Computed values

r2SCAN meta-GGA predicts that BiAuSnTe3 (space group P21/m) has a r2SCAN E_g w/o SOC of 0.66 eV.

r2SCAN meta-GGA predicts that Li2Cu2O(SO4)2 (space group P4_2) has a compression modulus of 41 GPa.

r2SCAN meta-GGA gives Ca2RhAgC (space group P4/mmm) a ΔE_f of -0.26 eV atom⁻¹.

r2SCAN+U predicts that K2FeIrO6 (space group Fm-3m) has a potassium electric field gradient (V_zz) of -0.05 ×10²¹ V/m², an electric field gradient asymmetry η at the potassium nucleus of 0.00, a K quadrupolar coupling constant C_Q (absolute value) of 0.078 MHz, a highest K NQR frequency of 0.039 MHz, an iron electric field gradient (V_zz) of 0.37 ×10²¹ V/m² and an electric field gradient asymmetry η at the iron nucleus of 0.00.

r2SCAN+rVV10 gives K2GeTeS2 (space group C2/m) a minimum germanium–sulfur bond distance d_min of 2.16 Å, a minimum germanium–tellurium bond distance d_min of 2.52 Å and a minimum potassium–sulfur bond distance d_min of 3.09 Å.

r2SCAN meta-GGA predicts that PtAu5 (space group Cmmm) has a color coordinate L* of 84, an a* value of 1, a CIE 1976 b* coordinate of 7 and a metric chroma C*_ab of 7.

r2SCAN shifted to the HSE06 gap+SOC predicts that RbNaTeCl6 (space group P312) has a photon energy hν at the 1 per micron onset of direct absorption of 3.56 eV, a theoretical absorption threshold measured from the band-gap energy of 0.03 eV, a photon energy hν at the 10 per micron onset of direct absorption of 3.58 eV, an α_direct at λ = 589 nm of 0.00 per μm and an ideal solar conversion efficiency of a 0.5 micron thick PV cell without phonon-assisted absorption of 1.0 %.

r2SCAN meta-GGA gives V3WRu2 (space group P4/mmm) a logarithmic volume derivative of the magnetic moment of 6.73 and a bulk modulus of elasticity of 261 GPa.

r2SCAN meta-GGA predicts that V2PdPt3 (space group Pmm2) has a minimum palladium–platinum bond distance d_min of 2.69 Å and a minimum vanadium–platinum bond distance d_min of 2.69 Å.

r2SCAN meta-GGA gives gamma-Ca2SiO4 (space group Pnma) an electron density-of-states effective mass of 0.59 mₑ, an effective DOS N_c (T = 300 K) of 1.1e+19 per cm³, an energy separation to the next conduction band of 0.88 eV, a m_h* of 4.4 mₑ, a valence band DOS mass of 7.3 mₑ and a valence-band effective DOS at 300 K of 5e+20 per cm³.

r2SCAN meta-GGA gives Mg5Ni4Cu (space group P4/mmm) an elastic stiffness constant C11 of 120 GPa, an elastic stiffness constant C12 of 70.8 GPa, an elastic stiffness constant C13 of 81.2 GPa, an elastic stiffness constant C33 of 121 GPa, an elastic stiffness constant C44 of 80.1 GPa and an elastic stiffness constant C66 of 70.6 GPa.

r2SCAN meta-GGA predicts that Sr2MgNi3Sn4 (space group P-4m2) has a Sr 4d partial density of states at the Fermi level per eV per Sr atom of 0.41, a Ni 3d partial density of states at the Fermi level per eV per Ni atom of 0.61, a Sn 5s partial density of states at the Fermi level per eV per Sn atom of 0.034 and a Sn 5p partial density of states at the Fermi level per eV per Sn atom of 0.48.

r2SCAN meta-GGA gives EuInF6 (space group Fm-3m) a net spin moment of 0.75 μB per atom.

r2SCAN meta-GGA gives Hf3CoBi (space group P21/m) a bare Drude plasma energy of 2.56 eV, a smallest principal Drude plasma energy ħω_p of 1.87 eV, a lowest bulk plasmon energy of 17.37 eV, a solar absorptance of an opaque sample of 47 %, a daylight transmission at 10 nm thickness of 25 % and a hyperbolic bandwidth of 0.00 eV.

r2SCAN meta-GGA gives YbNi4Tl (space group F-43m) a mean Yb Bader volume of 13.7 Å^3, a mean Ni Bader volume of 13.0 Å^3 and a mean Tl Bader volume of 19.6 Å^3.

r2SCAN meta-GGA predicts that RaBi2F12 (space group P1) has a conduction-band mass along the layers of 1.4 mₑ, an electron density-of-states effective mass of 1.4 mₑ, an effective DOS N_c (T = 300 K) of 4.1e+19 per cm³, an energy separation to the next conduction band of 0.78 eV, a m_h* of 23 mₑ and a hole mass m_h along the layers of 16 mₑ.

r2SCAN+U gives PuNb2O8 (space group C2/m) an average Bader charge of Pu of 2.82 e, an average Bader charge of Nb of 2.82 e and an average Bader charge of O of -1.06 e.

r2SCAN meta-GGA predicts that Li5TiP3 (space group C2/c) has a minimum titanium–phosphorus bond distance d_min of 2.34 Å and a minimum lithium–phosphorus bond distance d_min of 2.45 Å.

r2SCAN meta-GGA predicts that BiSc2WO8 (space group Cmmm) has a Fermi-level DOS including spin-orbit effects of 0.14 per eV per atom.

r2SCAN meta-GGA predicts that Bi2InGaO6 (space group P21/c) has a bismuth electric field gradient (V_zz) of -11.9 ×10²¹ V/m², an electric field gradient asymmetry η at the bismuth nucleus of 0.66, a Bi quadrupolar coupling constant C_Q (absolute value) of 121 MHz, a highest Bi NQR frequency of 19.5 MHz, an indium electric field gradient (V_zz) of -3.23 ×10²¹ V/m² and an electric field gradient asymmetry η at the indium nucleus of 0.71.

r2SCAN+rVV10 gives AuIn2Se4 (space group I-4) a selenium electric field gradient (V_zz) of -11.7 ×10²¹ V/m² and an electric field gradient asymmetry η at the selenium nucleus of 0.21.

r2SCAN+U+rVV10 gives RbPbCrCl6 (space group P312) a hole effective mass m_h* in the (001) plane of 34 mₑ and a c-axis hole effective mass of 41 mₑ.

r2SCAN+U predicts that GaV2O5 (space group C2/c) has a minimum gallium–oxygen bond distance d_min of 1.80 Å and a minimum vanadium–oxygen bond distance d_min of 1.85 Å.

r2SCAN+U predicts that BaMnAsO6 (space group P312) has a Ba 5d partial density of states at the Fermi level per eV per Ba atom of 0.014, a Mn 3d partial density of states at the Fermi level per eV per Mn atom of 0.21, an As 4s partial density of states at the Fermi level per eV per As atom of 0.00, an As 4p partial density of states at the Fermi level per eV per As atom of 0.003 and an O 2p partial density of states at the Fermi level per eV per O atom of 0.17.

r2SCAN meta-GGA gives MgPd5Si (space group P4/mmm) an average Bader charge of Mg of 1.62 e, an average Bader charge of Pd of -0.53 e and an average Bader charge of Si of 1.03 e.

HSE06 hybrid DFT predicts that RbTlCuCl4 (space group P2_1/m) has a theoretical band-gap energy of 2.14 eV.

r2SCAN+U predicts that CsNiOs2O8 (space group P-1) has a J_s of 0.056 T and a spin polarisation P(E_F) of 100 %.

r2SCAN meta-GGA gives Ti2V5Mo4 (space group C2/m) a ΔE_f of -0.06 eV atom⁻¹.

r2SCAN+rVV10 gives La3SbPN (space group P2_1/m) a color coordinate L* of 65, an a* value of 0.00, a CIE 1976 b* coordinate of 0.00 and a metric chroma C*_ab of 0.00.

HSE06 hybrid DFT predicts that C10H6Cl6N2Zn (space group P-4b2) has a theoretical minimum vertical gap between the valence and conduction bands of 4.53 eV and a theoretical E_g^SOC of 4.33 eV.

r2SCAN meta-GGA predicts that Sr2Rh5As4 (space group Fmmm) has an optical reflectivity R at 450 nm of 42 %, an optical reflectivity R at 550 nm of 46 %, an optical reflectivity R at 633 nm of 49 % and an optical reflectivity R at 650 nm of 49 %.

r2SCAN+rVV10 shifted to the HSE06 gap gives Tl2CaThSe4 (space group P2/m) a refractive index at 589 nm nearly normal to the bc plane of 2.85, a refractive index n_b at 589 nm of 2.88 and a refractive index n for 589 nm light polarised at 4° to the c axis of 3.03.